DFT results

Q: What does DFT-LDA give for the (110) surface of β-brass (CuZn) [Pm-3m] (10.5 Å film) (remark: doubtful: it includes the strain energy of another functional's geometry)?
A: The E_surf is 1.6 J/m2.

Task: estimate the GGA-PBEsol result for the (10-10) surface of ZrRu2 [P63/mmc] (8.9 Å film).
Answer: E_surf 2.7 J/m2

Q: What does PET-OMat-S (machine-learned potential) give for the (001) face of osbornite (titanium(III) nitride) (12.6 Å thick film)?
A: The E_surf is 1.1 J/m2.

Task: estimate the PET-OMat-S (machine-learned potential) result for the (010) surface of Ni3Al2Sb2 [Cm] (3.9 Å film).
Answer: E_surf 1.1 J/m2

Q: What does r²SCAN give for the (001) surface of AgO [P21/c] (8.1 Å film)?
A: The E_surf is 0.9 J/m2.

Task: estimate the GGA-PBE result for the (001) face of silver diphosphide (AgP2) [P21/c] (3.6 Å thick film) (remark: doubtful: it includes the strain energy of another functional's geometry).
Answer: E_surf 0.7 J/m2

When the (110) surface of GaAs (F-43m) is measured, the surface energy is 0.76 J/m² ((110) face, fracture surface energy).
Q: What does MACE-MPA-0+D3(BJ) (machine-learned potential) give for the (110) surface of zinc-blende GaAs [F-43m] (6.0 Å film)?
A: The E_surf is 0.8 J/m2.

Q: What does GGA-PBE give for the (110) surface of NaBi [P4/mmm] (9.7 Å film)?
A: The E_surf is 0.3 J/m2.

Task: estimate the GGA-PBEsol result for a Ni3Al4(001) slab [C2/m] (4.6 Å thick film) (remark: doubtful: it includes the strain energy of another functional's geometry).
Answer: E_surf 1.6 J/m2

Task: estimate the GGA-PBEsol result for an ordered Mg0.5Cd0.5Te(11-20) slab [P3m1] (6.9 Å thick film).
Answer: E_surf 0.3 J/m2

Q: What does SevenNet-l3i5 (machine-learned potential) give for a TaSiC2(11-20) slab [P3m1] (6.4 Å thick film)?
A: The E_surf is 1.7 J/m2.

Task: estimate the MACE-MPA-0 (machine-learned potential) result for a CSi4(010) slab [C2/m] (3.5 Å thick film).
Answer: E_surf 0.6 J/m2